First-principles data

crystal & space group & case & functional & remark & result & expt. \\
\hline
Mn$_{3}$S$_{2}$Se & No. 119 & - & PET-OMat-S (machine-learned potential) & not the ground state & modulus of rigidity (Hill average) 18.60 GPa; VRH Young's modulus 49.78 GPa; second-order elastic constant C$_{11}$ 82.26 GPa; second-order elastic constant C$_{12}$ 27.15 GPa; second-order elastic constant C$_{13}$ 44.23 GPa; second-order elastic constant C$_{33}$ 66.54 GPa & - \\
rock-salt InN & Fm-3m & - & optB88-vdW & - & modulus of rigidity (Hill average) 95.91 GPa; VRH Young's modulus 238.9 GPa; second-order elastic constant C$_{11}$ 254.6 GPa; second-order elastic constant C$_{12}$ 107.6 GPa; second-order elastic constant C$_{44}$ 114.6 GPa; isotropic Poisson ratio (VRH) 0.246 & - \\
RbYS$_{2}$ & No. 166 & - & PET-MAD-S 1.6 (machine-learned potential) & - & modulus of rigidity (Hill average) 27.76 GPa; VRH Young's modulus 68.51 GPa; second-order elastic constant C$_{11}$ 91.55 GPa; second-order elastic constant C$_{12}$ 23.49 GPa; second-order elastic constant C$_{13}$ 24.41 GPa; second-order elastic constant C$_{33}$ 63.61 GPa & - \\
V$_{5}$P$_{4}$Br$_{4}$ & No. 8 & - & MACE-MPA-0 (machine-learned potential) & - & modulus of rigidity (Hill average) 18.72 GPa; VRH Young's modulus 45.75 GPa & - \\
Pb$_{2}$MgMoO$_{6}$ & No. 12 & - & MACE-MPA-0 (machine-learned potential) & - & modulus of rigidity (Hill average) 54.04 GPa; VRH Young's modulus 142.3 GPa; relative energy E$_{rel}$ (reference: I4/m structure) -2.01 meV atom⁻¹; isotropic Poisson ratio (VRH) 0.317; polycrystalline longitudinal sound velocity 5.022 km s⁻¹; S-wave velocity of the polycrystalline material 2.600 km s⁻¹ & - \\
Mg$_{3}$Bi & No. 221 & - & PET-OMAD-S (machine-learned potential) & - & modulus of rigidity (Hill average) 13.64 GPa; VRH Young's modulus 37.07 GPa; second-order elastic constant C$_{11}$ 63.21 GPa; second-order elastic constant C$_{12}$ 34.04 GPa; second-order elastic constant C$_{44}$ 13.05 GPa; isotropic Poisson ratio (VRH) 0.359 & - \\
NaBiTe$_{2}$ & No. 156 & - & PET-OMat-S (machine-learned potential) & - & modulus of rigidity (Hill average) 3.40 GPa; VRH Young's modulus 9.49 GPa; second-order elastic constant C$_{11}$ 26.41 GPa; second-order elastic constant C$_{12}$ 24.23 GPa; second-order elastic constant C$_{13}$ 6.86 GPa; second-order elastic constant C$_{33}$ 17.88 GPa & - \\
CdZnHf2O6 & R3 & - & DFT (PBEsol) & - & modulus of rigidity (Hill average) 45.29 GPa; VRH Young's modulus 124.1 GPa; second-order elastic constant C$_{11}$ 293.7 GPa; second-order elastic constant C$_{12}$ 164.9 GPa; second-order elastic constant C$_{13}$ 95.77 GPa & - \\
SnGe & F-43m & - & PET-OMAD-S (machine-learned potential) & - & modulus of rigidity (Hill average) 24.99 GPa; VRH Young's modulus 64.09 GPa; second-order elastic constant C$_{11}$ 71.87 GPa; second-order elastic constant C$_{12}$ 37.76 GPa; second-order elastic constant C$_{44}$ 32.27 GPa & - \\
Co$_{5}$Ag$_{6}$Ni & No. 156 & - & PET-OMat-S (machine-learned potential) & - & modulus of rigidity (Hill average) 40.58 GPa; VRH Young's modulus 109.7 GPa; second-order elastic constant C$_{11}$ 198.8 GPa; second-order elastic constant C$_{12}$ 110.2 GPa; second-order elastic constant C$_{13}$ 75.97 GPa; second-order elastic constant C$_{33}$ 194.4 GPa & - \\
NaZnP & No. 129 & - & DFT (PBE) & - & modulus of rigidity (Hill average) 26.57 GPa; VRH Young's modulus 66.62 GPa; second-order elastic constant C$_{11}$ 104.8 GPa; second-order elastic constant C$_{12}$ 9.53 GPa; second-order elastic constant C$_{13}$ 24.03 GPa & - \\
NaMgSb & No. 129 & - & DFT (PBEsol) & - & modulus of rigidity (Hill average) 16.26 GPa; VRH Young's modulus 41.04 GPa; second-order elastic constant C$_{11}$ 64.67 GPa; second-order elastic constant C$_{12}$ 6.51 GPa; second-order elastic constant C$_{13}$ 15.73 GPa & - \\
AgBeAs & No. 194 & - & DFT (PBEsol) & doubtful & modulus of rigidity (Hill average) 24.95 GPa; VRH Young's modulus 69.58 GPa; second-order elastic constant C$_{11}$ 181.0 GPa; second-order elastic constant C$_{12}$ 139.7 GPa; second-order elastic constant C$_{13}$ 72.70 GPa; second-order elastic constant C$_{33}$ 119.9 GPa & - \\
ScTaIr6B & F-43m & - & MACE-MPA-0 (machine-learned potential) & - & modulus of rigidity (Hill average) 145.8 GPa; VRH Young's modulus 379.7 GPa; second-order elastic constant C$_{11}$ 514.1 GPa; second-order elastic constant C$_{12}$ 222.0 GPa; second-order elastic constant C$_{44}$ 145.7 GPa & - \\
YSc$_{3}$GaN$_{5}$ & No. 160 & - & PET-MAD-S 1.6 (machine-learned potential) & - & modulus of rigidity (Hill average) 117.7 GPa; VRH Young's modulus 293.0 GPa; second-order elastic constant C$_{11}$ 374.4 GPa; second-order elastic constant C$_{12}$ 118.5 GPa; second-order elastic constant C$_{13}$ 84.32 GPa; second-order elastic constant C$_{33}$ 398.0 GPa & - \\
Fe$_{2}$Co$_{3}$Pt$_{3}$ & No. 115 & - & EAM (force field) & - & modulus of rigidity (Hill average) 54.32 GPa; VRH Young's modulus 149.6 GPa; second-order elastic constant C$_{11}$ 242.4 GPa; second-order elastic constant C$_{12}$ 185.0 GPa; second-order elastic constant C$_{13}$ 184.9 GPa; second-order elastic constant C$_{33}$ 229.5 GPa & - \\
ScAlO3 & R-3 & R3 order with 64% unlike pairs & rigid-ion Morse (force field) & - & modulus of rigidity (Hill average) 109.7 GPa; VRH Young's modulus 285.2 GPa; maximum phonon frequency at Γ (simulation cell) 857.3 cm⁻¹; configurational energy (R3c ordering taken as zero) -9.622 meV atom⁻¹ & ScAlO3 (perovskite, Pnma): shear modulus = 140 GPa (isotropic aggregate value) \\
Hf$_{3}$SSe$_{5}$ & No. 156 & - & r2SCAN+rVV10 & - & modulus of rigidity (Hill average) 25.25 GPa; VRH Young's modulus 61.42 GPa; second-order elastic constant C$_{11}$ 132.6 GPa; second-order elastic constant C$_{12}$ 26.47 GPa; second-order elastic constant C$_{13}$ 8.72 GPa & - \\
WV3C4 & P-3m1 & - & PET-MAD-S 1.6 (machine-learned potential) & - & modulus of rigidity (Hill average) 221.3 GPa; VRH Young's modulus 515.8 GPa; second-order elastic constant C$_{11}$ 513.7 GPa; second-order elastic constant C$_{12}$ 48.33 GPa; second-order elastic constant C$_{13}$ 135.7 GPa; second-order elastic constant C$_{33}$ 696.2 GPa & - \\
Hf$_{2}$Zr$_{3}$N$_{5}$ & No. 12 & - & PET-OMat-S (machine-learned potential) & - & modulus of rigidity (Hill average) 132.2 GPa; VRH Young's modulus 335.6 GPa; isotropic Poisson ratio (VRH) 0.269; polycrystalline longitudinal sound velocity 6.558 km s⁻¹; S-wave velocity of the polycrystalline material 3.685 km s⁻¹; Debye temperature from elastic constants 533.9 K & - \\
Ba$_{3}$CaCl$_{8}$ & No. 221 & - & PET-MAD-S 1.6+D3(BJ) (machine-learned potential) & - & modulus of rigidity (Hill average) 12.49 GPa; VRH Young's modulus 33.68 GPa; second-order elastic constant C$_{11}$ 65.73 GPa; second-order elastic constant C$_{12}$ 22.76 GPa; second-order elastic constant C$_{44}$ 8.54 GPa; isotropic Poisson ratio (VRH) 0.349 & - \\
In$_{2}$TeSe & No. 160 & - & PBE+D3(BJ) & - & modulus of rigidity (Hill average) 13.28 GPa; VRH Young's modulus 33.89 GPa; second-order elastic constant C$_{11}$ 54.58 GPa; second-order elastic constant C$_{12}$ 16.54 GPa; second-order elastic constant C$_{13}$ 14.65 GPa; second-order elastic constant C$_{33}$ 32.94 GPa & - \\
4H-germanium & - & P63/mmc before relaxation & RPBE & doubtful & modulus of rigidity (Hill average) 40.61 GPa; VRH Young's modulus 97.46 GPa; second-order elastic constant C$_{11}$ 113.0 GPa; second-order elastic constant C$_{12}$ 24.86 GPa; second-order elastic constant C$_{13}$ 22.71 GPa; second-order elastic constant C$_{33}$ 120.9 GPa & Ge (Fd-3m): shear modulus = 54.6 GPa, Young's modulus = 133 GPa (single crystal, 298 K, whisker, along its axis) \\
IrCo$_{3}$Si$_{4}$ & No. 146 & - & MACE-MPA-0 (machine-learned potential) & - & modulus of rigidity (Hill average) 115.3 GPa; VRH Young's modulus 300.2 GPa; second-order elastic constant C$_{11}$ 396.8 GPa; second-order elastic constant C$_{12}$ 165.7 GPa; second-order elastic constant C$_{13}$ 176.5 GPa; second-order elastic constant C$_{33}$ 435.8 GPa & - \\